DFT results

Compound & Space group & Theory & Reflectivity at 450 nm [%] & Reflectivity at 550 nm [%] & Reflectivity at 633 nm [%] & Reflectivity at 650 nm [%] \\
\hline
Y2Ru3Si5 & Ibam & r2SCAN & 43 & 43 & 44 & 45 \\